Simulation summary

optB88-vdW gives a Mo atom occupying a Ta lattice site (site 2 of 7) in ordered Ta0.9375Nb0.0625 [#65] (1/45 substitution) (remark: doubtful: it includes the strain energy of another functional's geometry) a substitution energy E_sub of -0.38 eV. PBEsol predicts that an Al atom occupying a Nb lattice site in L12 NbRu3 (1/8 substitution) has a DOS within ~0.4 eV of E_F of 1.120 states/eV per atom. LDA gives a Cl atom occupying an As lattice site in chalcopyrite MgSiAs2 (3.12% Cl substitution) (remark: doubtful: the moment doesn't fit the electron count, so bands are partly filled on this k-mesh) a net spin magnetisation per cell of 1.747 μ_B and a maximum spin magnetic moment on a single atom of 0.173 μ_B. PBEsol predicts that Ir2PtAl2Co [I4/mmm] has a DOS within ~0.4 eV of E_F of 0.796 states/eV per atom, an electron spin polarization in an energy window around E_F of -45.76 %, a Hill shear modulus of 95.04 GPa, a modulus of elasticity (Hill average) of 251.7 GPa, a highest phonon frequency at q = 0 for the cell used in the calculation of 372.1 cm^-1 and a maximum spin magnetic moment on a single atom of 1.780 μ_B. HSE06 gives Tl2CdTiO4 [#82] a 50th-percentile optical transition energy of 7.313 eV. r2SCAN+D4 gives a neutral La vacancy (14-fold site) in La5Ag2In [I4/mcm] (32-atom cell) a DOS within ~0.4 eV of E_F of 1.199 states/eV per atom. vdW-DF-C09 predicts that K4AuCuAs2 [#12] has a formation energy per atom of -0.47 eV/atom. LDA gives Cd substituting for Ga (site 1 of 4) in Ga6P5Sb [Cm] (1 in 18) (remark: doubtful: it includes the strain energy of another functional's geometry) a substitution energy E_sub of 0.99 eV. HSE06 gives neutral Si on the Ge site (site 2 of 2) in Ge2Si3C3 [#6] (32-atom supercell) a DOS within ~0.4 eV of E_F of 0.129 states/eV per atom. r2SCAN gives the (010) surface of CoPt3Ni3 [Imm2] (5.4 Å film) an electron work function of 5.01 eV. SevenNet-0 (machine-learned potential) predicts that a Si atom occupying a Mg lattice site in CaIrO3-type MgGeO3 (1/6 substitution) has a substitution energy E_sub of 3.74 eV. HSE06 gives a neutral Te vacancy (6-fold site) in a sheet of ScTe3 (32-atom supercell) a DOS within ~0.4 eV of E_F of 0.192 states/eV per atom. r2SCAN+rVV10 predicts that a P atom occupying a S lattice site (site 4 of 4) in MnSb2S4 [#2] (1/16 substitution) (remark: not the ground state) has a mean distance between the dopant and its 3 nearest neighbours of 2.569 angstrom and a relative change in mean atomic volume of -1.468 %. PBEsol gives Ag4Zn2TiGeSe8 [#5] (remark: doubtful) a m_h* (harmonic average over directions) of 0.947 m_e. r2SCAN+rVV10 predicts that Fe3As [#221] has a net spin moment of 2.14 μB/atom. PBEsol predicts that NiP2 [#58] has a DOS within ~0.4 eV of E_F of 0.252 states/eV per atom. r2SCAN predicts that the (010) surface of Sc3Cu [Immm] (9.5 Å film) has an electron work function of 3.36 eV. r2SCAN predicts that the V2ZnN(10-10) surface [#194] (d_slab = 12.4 Å) has a calculated band gap of 0.00 eV. HSE06 predicts that a neutral O vacancy (site 7 of 8) in CsH5P2O8 [#2] (32-atom supercell) has a mean radial shift ⟨Δr⟩ of the defect's first neighbours (negative if inward) of -0.997 angstrom and a displacement d_max of the most displaced host atom of 1.028 angstrom. r2SCAN predicts that ZrIrCu [#63] has a cell parameter a of 4.193 angstrom, a length of lattice vector b of 9.189 angstrom, a unit-cell parameter c of 5.094 angstrom, a crystallographic density D_x of 11.74 g/cm³, a mean nearest-neighbour (NN) spacing of 2.629 angstrom and a minimum nearest-neighbour distance of 2.547 angstrom. r2SCAN predicts that neutral Pd on the Li site in LiPd2 [#227] (in the lithium-rich limit, using a cell of 24 atoms) (remark: doubtful) has a formation energy of 1.80 eV. HISS gives a neutral native Y interstitial in Y4AlS3 [#65] (32-atom supercell) a DOS within ~0.4 eV of E_F of 0.319 states/eV per atom. HSE06 predicts that Mg2ZnS3 [#9] has a calculated largest energy gap near the Fermi level of 4.068 eV and a calculated occupied-unoccupied gap of 4.068 eV. SevenNet-0 (machine-learned potential) gives an Al atom occupying a W lattice site in hexagonal WN [#187] (1/18 substitution) a substitution energy E_sub of -0.82 eV.